Computed values

- NbBr5 + HCOOH → Nb(HCOO)Br4 + HBr (gas-phase protonolysis): ωB97X-D3(BJ) Δ_rS(298 K, 1 bar) -24.1 J/(mol K)
- Ta(CH3)3Cl2 + GeH2 → Ta(GeH2Cl)(CH3)3Cl (insertion, gas phase): ωB97X-D3(BJ) (remark: the bond is only partly broken in the product) Δ_rS(298 K, 1 bar) -186.3 J/(mol K), ΔZPE of reaction 22.4 kJ/mol
- the gas-phase oxidative addition IrH(CO)3 + CH3OH → IrH2(CH3O)(CO)3: ωB97X-D3(BJ) Δ_rS(298 K, 1 bar) -173.9 J/(mol K), ΔZPE of reaction 2.7 kJ/mol
- vapor-phase ligand metathesis of RuH2Cl2 with AlH3 giving RuH3Cl and AlH2Cl: ωB97X-D3(BJ) (remark: a species has a lower, rearranged form; a species is a high-lying singlet, not what would really form) Δ_rS(298 K, 1 bar) 8.4 J/(mol K), ΔZPE of reaction 6.0 kJ/mol
- gas-phase oxidative addition Ru(acac)2(CO) + SiH2Cl2 → RuH(SiHCl2)(acac)2(CO), acac: acetylacetonate: ωB97X-D3(BJ) (remark: the bond is only partly broken in the product) Δ_rS(298 K, 1 bar) -175.8 J/(mol K), ΔZPE of reaction 8.1 kJ/mol
- vapor-phase ligand metathesis of InH2(CH3) with SiH4 giving InH3 and SiH3CH3: ωB97X-D3(BJ) Δ_rS(298 K, 1 bar) -13.3 J/(mol K), ΔZPE of reaction 0.0 kJ/mol
- ScBr2I + HI → ScBrI2 + HBr (gas-phase protonolysis): ωB97X-D3(BJ) Δ_rS(298 K, 1 bar) -1.3 J/(mol K), ΔZPE of reaction 1.4 kJ/mol
- PtH2F4 + H2 → PtH3F3 + HF (gas-phase protonolysis): ωB97X-D3(BJ) (remark: a species has a lower, rearranged form) Δ_rS(298 K, 1 bar) 35.4 J/(mol K), ΔZPE of reaction 8.3 kJ/mol